Formula  Symmetry  System  Theory  Remark  Surface energy [J/m²]  experimental value
monoclinic Nb6C5  No. 12  (10-1) surface plane  DFT-r2SCAN  -  1.98  -
LiRh2Sb (lithium rhodium antimonide)  No. 225  (331) surface plane  DFT-r2SCAN  -  1.30  -
MgNiIn intermetallic  No. 70  (012) surface plane, without spin polarization  DFT-PBEsol  -  1.15  -
β-Mn-type Mo3Al2C  -  (221) surface plane  r2SCAN+rVV10  -  2.55  -
AlTi3N4 (aluminum titanium nitride)  No. 221  (100) surface plane  DFT-r2SCAN  -  1.39  -
K2HgGeTe4  No. 121  (312) surface plane  r2SCAN+rVV10  -  0.39  -
Hf2Mn3Ir  R-3m  (02-21) surface  DFT-r2SCAN  -  2.19  -
LaIr2O6 (lanthanum iridium oxide)  No. 162  (10-11) surface plane  DFT-r2SCAN  -  1.13  -
27R-SiC  -  (0001) surface plane  r2SCAN+rVV10  may be polar  4.52  SiC (phase not stated): mean surface energy = 2.8 J/m² (ceramic)
Fe6AlGe (iron aluminum germanide)  No. 123  (102) surface plane  DFT-r2SCAN  -  2.13  -
W3Cr intermetallic  No. 225  (211) surface plane  DFT-r2SCAN  -  3.60  -
Pr2NdSi2 (praseodymium neodymium silicide)  No. 127  (101) surface plane  DFT-r2SCAN  -  1.14  -
Sr5Sn2As6 (strontium tin arsenide)  No. 55  (110) surface plane  DFT-r2SCAN  -  0.67  -
Sr2AuSb (strontium gold antimonide)  No. 225  (110) surface plane  r2SCAN+rVV10  -  0.70  -
Pd5InP (palladium indium phosphide)  No. 123  (102) surface plane  DFT-r2SCAN  -  1.54  -
HgZn3Se4 (mercury zinc selenide)  No. 215  (310) surface plane  DFT (LDA)  perhaps lowered by a distortion  0.54  -
double perovskite Sr2ZnUO6  -  (10-1) surface plane  DFT-r2SCAN  -  0.88  -
Y12Ag5In intermetallic  No. 71  (112) surface plane  DFT-r2SCAN  -  1.11  -
Sr3Ag2In3 intermetallic  No. 63  (001) surface plane  DFT-r2SCAN  -  0.59  -
TiIrSi (titanium iridium silicide)  No. 62  (100) surface plane  DFT-r2SCAN  -  2.38  -
AgZnGaTe3 (silver zinc gallium telluride)  No. 8  (100) surface plane  DFT-r2SCAN  may be polar  0.36  -
InB15As8P8  C2  (111) surface  DFT-r2SCAN  may be polar  1.60  -
GaAlAsP  No. 160  (11-20) surface plane  DFT-r2SCAN  -  0.85  -
1T-TiS2  -  (0001) surface plane  r2SCAN+D4  -  0.15  -